First-principles data

| Formula | Symmetry | Case | Theory | Remark | Result |
|---|---|---|---|---|---|
| Ti2FeAuCo2Al2 | P-4m2 | +0.75% (001) biaxial strain | r2SCAN | - | total magnetic moment per atom 0.1 μ_B/atom |
| TlFeF6 | R-3 | - | LDA | - | total magnetic moment per atom 0.6 μ_B/atom |
| Sc4C2SbAs | P-6m2 | +1% (11-20) biaxial strain | vdW-DF3-opt2 | - | mean atomic volume 17 Å^3/atom |
| Y2PtZn | P4/mmm | - | r2SCAN+rVV10 | - | D(E) averaged from about 0.2 eV below to about 0.2 eV above EF 0.530 states/eV per atom; mean Fermi velocity ⟨vF⟩ 5.162 10⁵ m/s |
| Pb2SeS | P4/mmm | +1.5% shear strain between [001] and [110] | r2SCAN | - | energy relative to the unstrained structure 0.375 meV per atom; shear component of the stress tensor 0.286 GPa |
| ZrRuFeSi | F-43m | - | optPBE-vdW | without LO-TO splitting | highest-frequency Γ mode without LO–TO splitting 260 1/cm |
| Sr2PtNiO6 | R-3 | -1.5% biaxial (11-20) strain at constant perpendicular cell length | r2SCAN | - | energy relative to the unstrained structure 6.685 meV per atom; mean in-plane stress σ∥ (positive = tensile) -5.873 GPa |
| In6TeSe2S3 | P3m1 | uniaxially strained by -1% along [11-20] | rev-vdW-DF2 | - | mean atomic volume 29 Å^3/atom |
| MnRu | Imma | on the lattice of VRu | BEEF-vdW | - | total magnetic moment per atom 1.6 μ_B/atom |
| Mo3Rh | Pm-3n | +0.75% (110) biaxial strain | BEEF-vdW | - | D(E) averaged from about 0.2 eV below to about 0.2 eV above EF 1.370 states/eV per atom; energy relative to the unstrained structure 1.858 meV per atom; mean in-plane stress σ∥ (positive = tensile) 2.755 GPa |
| Mo2FeGaN | P4/mmm | - | PBEsol | - | total magnetic moment per atom 0.3 μ_B/atom |
| VRu7 | P-6m2 | - | SevenNet-l3i5 (machine-learned potential) | - | ΔEf -0.1 eV/atom |
| Tl2LiMnH6 | P-3m1 | at 2 GPa | LDA | - | total magnetic moment per atom 0.2 μ_B/atom |
| Zr3TaC2 | C2/m | - | r2SCAN | - | ΔEf -0.7 eV/atom |
| CaMgAu4 | F-43m | - | SevenNet-0 (machine-learned potential) | - | polycrystalline longitudinal elastic wave velocity vl 2.999 km/s; S-wave velocity of the polycrystalline material 0.926 km/s; elastic Debye temperature θD 114.2 K |
| Pb4Cd2TeSSe4 | C2 | +0.8% (100) biaxial strain | PET-OMAD-S (machine-learned potential) | - | mean atomic volume 27 Å^3/atom |